Computed values

Within DFT-LDA, rutile-structured TiO2 with O-site co-substitution of 1 N and 1 F per 16-f.u. supercell (lowest arrangement found, stress-free, space group Fmm2, the ideal rutile cell's axes a ≤ b, single domain at 0 K and fixed strain) (remark: the same calculation in r2SCAN+rVV10 missed its lab check; functionals disagree over twofold along one direction; functionals disagree on how polar it is; the cell is polar, so this may be a frozen ferroelectric's response; undoped rutile TiO2 comes out much too soft) is found to have an orientationally averaged static dielectric constant of 233, an ε_s along a of 204, a static permittivity ε_b of 204 and a static dielectric constant along c of 291. Within DFT-LDA, t-phase Hf0.5Zr0.5O2 (P42/nmc) with 3.12% Ba (cation-site basis) and 1.56% compensating O vacancies (O-site basis) (epitaxially strained to the (001) plane of the polar phase at +3% biaxial strain, in its own lowest-energy orientation, single Zr16Hf15BaO63 SQS) (remark: the same calculation in r2SCAN+rVV10 missed its lab check; the tetragonal cell is distorted, and is tetragonal only on average; linear only in small fields) is found to have a mean strain-clamped static permittivity, electronic plus ionic of 31.5, an out-of-plane static permittivity at fixed strain, fourfold axis in plane of 36.0, a smallest principal component of the clamped static dielectric tensor of 22.8, an ε_2^S (static, ε_1^S ≤ ε_2^S ≤ ε_3^S, principal values) of 33.0 and a highest principal component of the static clamped-strain permittivity of 38.8. polar o-phase ZrO2 with Si replacing 12.5% of the cations plane by plane, in adjacent cation planes normal to its a axis (Zr28Si4O64 supercell, cell shape and volume relaxed to zero stress) was studied in DFT (r2SCAN), where its mean strain-clamped static permittivity, electronic plus ionic equals 28.1, its ε_11^S (static, a = long axis) equals 20.6, its b-axis static k value at fixed strain equals 28.6 and its low-frequency dielectric constant along [001], the polar axis, at constant strain equals 35.1. Sn-substituted HfO2 (monoclinic, P21/c) with a Sn cation fraction of 37.5% (fully relaxed, single Hf20Sn12O64 SQS) was studied in DFT (PBEsol) (remark: the monoclinic phase is strongly distorted), where its mean strain-clamped static permittivity, electronic plus ionic equals 20.2, its smallest principal component of the clamped static dielectric tensor equals 14.8, its ε_2^S (static, ε_1^S ≤ ε_2^S ≤ ε_3^S, principal values) equals 19.7 and its highest principal component of the static clamped-strain permittivity equals 26.0. Within DFT (PBEsol), La,Ce-codoped polar orthorhombic (Pca2_1) Hf0.5Zr0.5O2 with La on 12.5% and Ce on 6.25% of the cation sites and compensating vacancies on 3.12% of the O sites (fully relaxed, single Hf13Zr13La4Ce2O62 SQS) (remark: the polar phase is strongly distorted) is found to have a mean strain-clamped static permittivity, electronic plus ionic of 28.1, an ε_11^S (static, a = long axis) of 25.0, a b-axis static k value at fixed strain of 28.6 and a low-frequency dielectric constant along [001], the polar axis, at constant strain of 30.7. Within hybrid DFT (HSE06), polar orthorhombic ZrO2 (space group 29) with cation-site Zn at 6.25% and compensating O vacancies on 3.12% of the O sublattice (fully relaxed, single Zr30Zn2O62 SQS) is found to have a mean strain-clamped static permittivity, electronic plus ionic of 26.1, an ε_11^S (static, a = long axis) of 20.7, a b-axis static k value at fixed strain of 26.3 and a low-frequency dielectric constant along [001], the polar axis, at constant strain of 31.2. Within DFT (r2SCAN), tetragonal (P42/nmc) ZrO2 with Nb on 6.25% of the cation sites and N on 3.12% of the anion sites (stress-free, one quasi-random Zr30Nb2O62N2 cell) (remark: the same calculation in r2SCAN+rVV10 missed its lab check) is found to have a mean strain-clamped static permittivity, electronic plus ionic of 53.7, a smallest principal component of the clamped static dielectric tensor of 18.7, an ε_2^S (static, ε_1^S ≤ ε_2^S ≤ ε_3^S, principal values) of 66.8 and a highest principal component of the static clamped-strain permittivity of 75.5. Within DFT (PBEsol), polar orthorhombic Hf0.5Zr0.5O2 (space group 29) with cation-site Lu at 6.25% and compensating O vacancies on 1.56% of the O sublattice ((111) film, +2% epitaxial strain, one Hf15Zr15Lu2O63 SQS supercell) (remark: not checked against measurements) is found to have a mean strain-clamped static permittivity, electronic plus ionic of 27.3, an ε_⊥ (static, normal to the film plane, fixed strain) of 25.6, a mean electronic dielectric constant of 5.24, an ε_11^S (static, a = long axis) of 22.4, a b-axis static k value at fixed strain of 29.0 and a low-frequency dielectric constant along [001], the polar axis, at constant strain of 30.4.